{"formula": "intermetallic Ca2Pt3ZnGa4", "sg": "P-4m2, #115", "xc": "r2SCAN", "interband ε2 (0.5 eV)": 88, "interband ε2 (0.75 eV)": 52, "interband ε2 (1 eV)": 42, "interband ε2 (1.25 eV)": 32, "interband ε2 (1.5 eV)": 21, "interband ε2 (2 eV)": 12}
{"formula": "intermetallic Y8NiAu2", "sg": "C2/m, #12", "xc": "r2SCAN", "log moment slope with log volume": -0.01, "hydrostatic bulk modulus [GPa]": 55.7}
{"formula": "sodium indium vanadium chloride (Na2InVCl6)", "sg": "P1, #1", "xc": "r²SCAN+U+rVV10", "other spins edge below the valence band top [eV]": 0.13, "other spins edge above the conduction band bottom [eV]": 1.28}
{"formula": "La2CoInBi", "sg": "P4/mmm", "xc": "r²SCAN+rVV10", "field gradient Vzz (Bi) [×10²¹ V/m²]": -9.58, "field gradient's asymmetry (Bi)": 0.00, "quadrupole coupling size (Bi) [MHz]": 97.8, "highest NQR line (Bi) [MHz]": 16.3}
{"formula": "intermetallic NiAg2Zn5", "sg": "I4/mmm, #139", "xc": "r2SCAN", "mean Bader charge (Ni) [e]": -0.32, "mean Bader charge (Ag) [e]": -0.22, "mean Bader charge (Zn) [e]": 0.15}
{"formula": "silver gold fluoride (AgAu2F12)", "sg": "P-1, #2", "xc": "r²SCAN+rVV10", "elastic constant (C44) [GPa]": 10.0, "elastic constant (C55) [GPa]": 13.2, "elastic constant (C66) [GPa]": 8.0, "elastic constant (C14) [GPa]": -2.4, "elastic constant (C15) [GPa]": 0.3, "elastic constant (C16) [GPa]": 0.7}
{"formula": "barium silver nitride (Ba2AgN)", "sg": "Cmcm, #63", "xc": "r²SCAN+rVV10", "interband ε2 (0.5 eV)": 6.0, "interband ε2 (0.75 eV)": 5.6, "interband ε2 (1 eV)": 8.2, "interband ε2 (1.25 eV)": 8.2, "interband ε2 (1.5 eV)": 10, "interband ε2 (2 eV)": 15}
{"formula": "barium diselenide", "sg": "I41/amd, #141", "xc": "r²SCAN+rVV10", "distance to the next valence band [eV]": 0.29}